Calculated properties

formula  space group  theory  E_onset (direct absorption, α = 1/μm) [eV]  theoretical offset of the absorption onset above the band gap [eV]  E_onset (direct absorption, α = 10/μm) [eV]  α at 589 nm (direct transitions only) [per μm]  η_max of an ideal 0.5 μm thick solar cell (direct transitions only) [%]
barium americium fluoride (BaAmF5)  C2/c  r2SCAN shifted to the HSE06 gap  3.84  0.05  7.61  0.00  0.2
Na2ZrGeO5  P21/c  r2SCAN shifted to the HSE06 gap  5.91  0.69  6.01  0.00  0.0
cesium scandium neptunium sulfide (Cs2Sc2NpS6)  C2/m  r2SCAN+rVV10 shifted to the HSE06 gap  3.19  0.27  3.78  0.00  2.4
lead indium neptunium chloride (PbInNpCl6)  P-31c  r2SCAN+rVV10 shifted to the HSE06 gap  4.29  0.84  4.76  0.00  0.3
TlNiP3O9  R3  r2SCAN+U shifted to the HSE06 gap  6.02  0.14  6.78  0.00  0.0
cesium sodium mercury sulfide (CsNaHgS2)  Cmme  r2SCAN+rVV10 shifted to the HSE06 gap  3.83  0.36  4.12  0.00  0.2
K3GdAs2S8  C2/c  r2SCAN+rVV10 shifted to the HSE06 gap  3.16  0.41  3.59  0.00  2.9
K2GeSe2S  C2/m  r2SCAN+rVV10 shifted to the HSE06 gap  3.15  0.38  3.83  0.00  2.6
RbLiN2H4S2O6  P-1  r2SCAN shifted to the HSE06 gap  7.97  0.76  9.14  0.00  0.0
LiCaP3O9  P-1  r2SCAN shifted to the HSE06 gap  8.41  0.68  9.34  0.00  0.0
thallium neptunium oxide (TlNpO4)  C2/c  r2SCAN shifted to the HSE06 gap+SOC  2.80  0.06  3.31  0.00  6.9
hilgardite-type Pb2B5O9I  -  r2SCAN shifted to the HSE06 gap  4.15  0.00  4.24  0.00  0.0
wurtzite beryllium sulfide  -  r2SCAN shifted to the HSE06 gap  6.40  1.75  6.60  0.00  0.0
La2NCl3  Ibam  r2SCAN shifted to the HSE06 gap  4.66  0.19  4.89  0.00  0.0
MgCoGaO4  P4122  r2SCAN+U shifted to the HSE06 gap  4.32  0.24  4.71  0.00  0.0
CaMnSe2  P-3m1  r2SCAN shifted to the HSE06 gap  3.00  0.38  3.27  0.00  4.5